Within r²SCAN, a neutral Zr vacancy (VZr) (17-fold site) in hexagonal Zr₅Pb₃O (P6₃/mcm, #193) (36-atom host supercell) is found to have a density of electronic states g(E) within roughly 0.4 eV on either side of the Fermi level of 0.506 states/eV per atom.